DFT results

Task: estimate the PBEsol result for Cl at the Σ3 (112)[1-10] symmetric tilt grain boundary in fcc Rh (one solute atom per 0.71 nm²) (remark: the same calculation in r2SCAN missed its lab check).
Answer: ΔE_seg for the most stable segregation site, bulk Rh substitutional reference (negative = attractive) -1.12 eV

Q: What does r2SCAN give for P segregant at the O-terminated Rh(111)/SiO₂(0001) coincidence interface (SiO₂ as α-quartz) (most compressed Rh site, solute density 1/0.81 nm⁻², coincidence cell 13:4, twist 13.9°, ε(SiO₂) = -1.5%, -1.5%) (remark: not checked against measurements; an idealized interface, with no sites tried inside the SiO2; a lower, rearranged form isn't counted)?
A: The segregation energy ΔE_seg from a bulk Rh substitutional site (negative if bound) is -0.74 eV.

Task: estimate the PBEsol result for F impurity at the coincidence-matched Rh(111)/Ta(110) (bcc) heterointerface (one impurity atom per 0.75 nm², near-coincidence match of 6:5 surface cells, in-plane rotation 19.5°, misfit accommodated by straining the tantalum -0.4% and -2.4%) (remark: not checked against measurements; an idealized interface, with no sites tried inside the Ta).
Answer: ΔE_seg for the most stable segregation site, bulk Rh substitutional reference (negative = attractive) -2.53 eV

Q: What does r2SCAN give for P at the Rh(111)/TiN(111) coincidence interface with Ti-terminated TiN (Rh replaced by a solute atom 1.2 Å from the interface, coverage one solute per 1.00 nm², 16 and 13 surface cells matched, relative rotation 13.9°, TiN strained -0.4% and -0.4%) (remark: not checked against measurements; an idealized interface, with no sites tried inside the TiN)?
A: The segregation energy ΔE_seg from a bulk Rh substitutional site (negative if bound) is -0.62 eV.